Computed values

- bare (100) face of TiN vs. amorphous HfO2 with 6.7 OH per nm², initial uptake of tetrakis(dimethylamido)hafnium after the inhibitor 3-hexyne (100 Pa; a layer with a one-molecule gap in each cell wherever it stays), at 10 Pa precursor: transition-state theory on rev-vdW-DF2//r2SCAN+rVV10 (no better than guessing on published processes) (remark: this method missed its lab check on sticking probabilities; first steps on ideal surfaces, not a film's selectivity; one patch of a glass that a learned potential made; this approach missed its lab check on selectivity) log10 of the uptake rate on TiN(100) over that on HfO2 at 150 °C 0.0, log10 of the uptake rate on TiN(100) over that on HfO2 at 250 °C 0.0